DFT results

- AgCuO2 (C2/m, No. 12), F(O) defect: r²SCAN with HSE06 band edges number of unpaired spins in charge state +1 0.00, number of unpaired spins in charge state 0 1
- La3YO6 (R-3, No. 148), V(Y) defect, on the 3a site, fractional coordinates 0, 0, 0: r²SCAN with HSE06 band edges (remark: further charges may be stable) number of unpaired spins in charge state +3 0.00, number of unpaired spins in charge state +2 1, number of unpaired spins in charge state +1 0.00, number of unpaired spins in charge state 0 1, number of unpaired spins in charge state -3 0.00
- Sr4As2O (I4/mmm, No. 139), V(O) defect: r²SCAN+rVV10 with HSE06 band edges (remark: further charges may be stable) number of unpaired spins in charge state +2 0.00, number of unpaired spins in charge state +1 1, number of unpaired spins in charge state 0 0.00
- BaDy2PdO5 (P4/mbm, No. 127), V(Ba) defect: r²SCAN with HSE06 band edges (remark: further charges may be stable) number of unpaired spins in charge state -1 1, number of unpaired spins in charge state -2 0.00
- Li2Ti6O13 (C2/m, No. 12), V(O) defect, Wyckoff position 4i (0.16, 0, 0.9): r²SCAN with HSE06 band edges (remark: further charges may be stable) number of unpaired spins in charge state +2 0.00, number of unpaired spins in charge state +1 1
- Sr2CaO3 (P-3m1, No. 164), V(Ca) defect: r²SCAN with HSE06 band edges number of unpaired spins in charge state -1 1, number of unpaired spins in charge state -2 0.00
- MgCdZn2Se4 (I-42m), N on Se's site: r²SCAN+rVV10 with HSE06 band edges (remark: further charges may be stable) number of unpaired spins in charge state 0 1, number of unpaired spins in charge state -1 0.00
- YAG (Y3Al5O12) (Ia-3d), Mg on Al's site, site 16a at 0 0 0: r²SCAN with HSE06 band edges number of unpaired spins in charge state +1 0.00, number of unpaired spins in charge state 0 1, number of unpaired spins in charge state -1 0.00
- BaNiO2 (Cmcm, No. 63), C(O) defect: r²SCAN with HSE06 band edges (remark: further charges may be stable) number of unpaired spins in charge state 0 0.00, number of unpaired spins in charge state -1 1
- BPS4 (I222, No. 23), As(S) defect: r²SCAN+rVV10 with HSE06 band edges number of unpaired spins in charge state +1 0.00, number of unpaired spins in charge state 0 1, number of unpaired spins in charge state -1 0.00
- 2H-SnS2 (P-3m1), F on S's site: r²SCAN+rVV10 with HSE06 band edges number of unpaired spins in charge state +1 0.00, number of unpaired spins in charge state 0 1, number of unpaired spins in charge state -1 0.00
- diamond-cubic Ge (Fd-3m, No. 227), Co(i) defect: r²SCAN with HSE06 band edges number of unpaired spins in charge state +1 2, number of unpaired spins in charge state 0 1
- Li6NBr3 (Ibca, No. 73), C(N) defect, on the 8a site, fractional coordinates 0, 0, 0: r²SCAN with HSE06 band edges number of unpaired spins in charge state +1 2, number of unpaired spins in charge state 0 1, number of unpaired spins in charge state -1 0.00
- ScGa7N8 (Cm), Eu on Sc's site: r²SCAN with HSE06 band edges number of unpaired spins in charge state +1 5, number of unpaired spins in charge state 0 6, number of unpaired spins in charge state -1 7
- Cu2GaAlSe4 (I-42m, No. 121), V(Ga) defect: r²SCAN with HSE06 band edges (remark: further charges may be stable) number of unpaired spins in charge state -1 0.00, number of unpaired spins in charge state -2 1
- Cd3ZnS4 (P-43m), Mn on Zn's site: r²SCAN with HSE06 band edges (remark: Its formation energy is below zero at every Fermi level, so either the crystal takes up this defect in bulk, or a competing phase that would limit it isn't listed) number of unpaired spins in charge state +1 4, number of unpaired spins in charge state 0 5